Simulation summary

Q: What does r2SCAN ΔSCF on r2SCAN+rVV10 geometries give for a Ta atom (bonded to 5 F, and to O of the surface) of intact adsorbed TaF5 on α-cristobalite SiO2(101) surface with 2.4 OSi(CH3)3 and 2.4 OH groups per nm² (coverage 0.61 per nm²) (remark: not checked against measurements; one of several forms of this termination; less sure, as electrons probably drifted into a level that the hole pulls down; less sure for a transition metal in a compound)?
A: The ΔBE(Ta 4f7/2) vs. gas-phase TaF5 (reference Ta bonded to 5 F) is -2.26 eV and the Ta 4f7/2 final-state shift (screening part only) vs. Ta bonded to 5 F in TaF5(g) is -1.30 eV.

Task: estimate the r²SCAN result for Sn on N's site in WN (space group Pm-3m).
Answer: Sn Bader charge 1.31 e, magnetic moment on the Sn atom 0 μ_B, relaxation volume 13.9 Å3, d_min(Sn-N) 2.14 Å and d_min(Sn-W) 2.78 Å

Task: estimate the r2SCAN+rVV10 result for rhodium (111) surface, bare before adsorption, with 16.1 × 10¹⁴ Br atoms/cm² adsorbed (0.75 nm² cell) (remark: a rebuilt layer, which a real surface needn't reach; r2SCAN+rVV10's magnetism here may be an artefact; this method missed its lab check on level shifts).
Answer: Φ 6.80 eV and modification-induced work function change, ΔΦ 1.56 eV

Task: estimate the optB88-vdW//rev-vdW-DF2 result for an Al(CH3)2Cl adsorbate on Al-terminated Al3Ti(110) bearing 15.0 F atoms nm⁻² (1.4 nm² cell) (remark: the same calculation in rev-vdW-DF2 missed its lab check on clean surfaces; the surface itself rearranges; the layer rearranges into a higher form than its reference, and a lower one may exist; the layer has a lower arrangement that the search missed; may include a further rebuilding of the surface).
Answer: Ead (negative = bound) -1.33 eV

Task: estimate the DD-PBE0 on HSE06 geometries result for Bi on Si's site next to S on Si's site in diamond cubic Si (space group Fd-3m) (charge 0, spin 1/2, about Cs symmetry, nucleus: Bi with 3 Si at 2.62 Å, part of the defect, 3.82 Å from the atom with the most spin) (remark: probably depends on the cell's size).
Answer: spin-up minus spin-down electron count in the atom's Voronoi cell 0.008 electrons

Q: What does rev-vdW-DF2 give for AlI4* dissociating to AlI3* + I* on Al/Cu-terminated θ-CuAl2(101)?
A: The stretched Al-I bond length in the TS geometry (bond breaking) is 2.74 Å, the modulus of the imaginary harmonic frequency of the transition structure on a rigid slab is 56 cm-1, the net Bader charge of the adsorbate at the transition state is -0.65 e and the zero-point vibrational energy correction to the forward reaction barrier is -0.01 eV.

Q: What does HSE give for a complex of a Mg atom occupying a B lattice site and H in an interstitial position in zinc blende boron nitride (charge +1, spin 1/2, about Cs symmetry, nucleus: Mg with 4 N at 1.83 to 1.86 Å, part of the defect, 1.86 Å from the atom with the most spin) (remark: probably depends on the cell's size; the isotropic part lacks core polarization)?
A: The principal value of A(²⁵Mg) with the lowest magnitude is 3.69 MHz, the ²⁵Mg A-tensor eigenvalue ranked second by absolute value is 12.5 MHz and the ²⁵Mg HFC principal component Aii (largest in magnitude) is 12.7 MHz.

Q: What does r²SCAN give for a complex of a Ge atom occupying a Sc lattice site and a vacancy on the Sc sublattice in cubic scandium oxide (space group Ia-3) (in the lowest form on its migration path) (remark: a rival form or path lies close; not checked against measurements)?
A: The relaxation volume in charge state -2 with the Fermi level at the valence band maximum is 1.2 Å3 and the ΔV_rel (q = -2, EF = EC) is -1.4 Å3.

Q: What does r²SCAN give for C diffusion along the Σ19 (331)[1-10] symmetric tilt grain boundary in fcc Cu (remark: this method missed its lab check)?
A: The segregation energy referenced to the solute's lowest-energy site in bulk Cu (negative values favor segregation) is -0.95 eV.

Task: estimate the r2SCAN+rVV10 on rev-vdW-DF2 geometries result for an ordered monolayer of the thiol C11H24OS (R-SH → RS* + ½ H2, R = 11-hydroxyundecyl) on clean Ir(111) single-crystal surface (5.24 molecules per nm², 1 per cell) (remark: this kind of calculation missed its lab check; such changes were mostly too negative).
Answer: coating-induced work function change -2.11 eV

Q: What does r2SCAN+rVV10 give for CoCp2 adsorbed on bare GaN(10-10) (coverage 1.01 per nm², intact) (remark: partly dissociated, with a bond stretched by over 18%)?
A: The minimum Co-Ga distance between adsorbate Co and surface Ga is 2.38 Å, the minimum Co-N distance between adsorbate Co and surface N is 2.02 Å, the minimum C-Ga distance between adsorbate C and surface Ga is 2.00 Å, the minimum C-N distance between adsorbate C and surface N is 1.52 Å, the largest change in Co–C bond distance upon adsorption is 2.082 Å and the maximum adsorption-induced C–C bond length change is 0.149 Å.

Task: estimate the r2SCAN-D4//ωB97X-D3(BJ) result for the gas-phase oxidative addition Ir(EtCp)(CO) + H2O → IrH(EtCp)(OH)(CO) (remark: the same calculation in ωB97M-V missed its lab check on transition metals' reaction enthalpies; strong spin-orbit coupling is left out).
Answer: ΔHr(T = 298 K) -139.9 kJ mol⁻¹

Q: What does HSE give for a Sb atom occupying a Te lattice site in ordered Mg0.75Cd0.25Te (space group P-43m) (an ordered alloy, with the pure elements as reservoirs) (remark: not checked against measurements)?
A: The formation energy (charge -1, Fermi level at VBM) is 3.40 eV.

Task: estimate the HSE result for a Nb atom occupying an Al lattice site in α-alumina (charge -1, spin 3/2, about C3 symmetry, nucleus: O with 3 Al at 1.79 to 1.93 Å and 1 Nb at 2.11 Å, 2.11 Å from the atom with the most spin, mean of 3 alike).
Answer: oxygen-17 hyperfine interaction tensor eigenvalue closest to zero -1.27 MHz, oxygen-17 hyperfine interaction tensor eigenvalue with the middle absolute value -2.64 MHz, principal component of A(¹⁷O) with the largest absolute value 3.25 MHz and core-polarization contribution to the ¹⁷O isotropic hyperfine coupling constant 1.61 MHz

Q: What does HSE06 on r2SCAN geometries give for an O atom (bonded to 2 In, 1 Ga and 1 Zn; 3.99 Å from the defect) at interstitial H (charge -1; as H on metal; nearest metals In at 1.8 Å, In at 2.0 Å, Ga at 3.2 Å, Zn at 3.3 Å and Ga at 3.5 Å) in amorphous InGaZnO_x (In/Ga/Zn molar ratio 3/1/1) (remark: such values missed their lab check; a learned potential made the glass; usually not the lowest form at this charge)?
A: The oxygen-17 quadrupolar coupling C_Q is 2.62 MHz.

Task: estimate the r2SCAN with semicore states result for an O atom (bonded to 1 In, 1 Ga and 1 Zn at 1.88 to 2.14 Å) in amorphous InGaZnO_x (In/Ga/Zn molar ratio 1/2/1) (defect-free, quenched sample 6) (remark: such values missed their lab check; a learned potential made the glass).
Answer: oxygen-17 quadrupolar coupling C_Q 2.03 MHz